First-principles data

At the r2SCAN+rVV10 level, (cyclopentadienyl)tris(dimethylamido)hafnium adsorbed on a full inhibitor layer of acetylacetone (enol) (bound by Hacac → C5H7O2* + ½ H2; 2.7 per nm²), less one molecule per cell, on bare W(110) slab (1.48 nm² supercell) shows a shortest distance from the molecule's C to the surface's W of 2.15 angstrom, a height of the precursor Hf atom above the topmost heavy atom of the undisturbed layer of 1.0 angstrom and a Bader charge of the adsorbate of -1.14 e.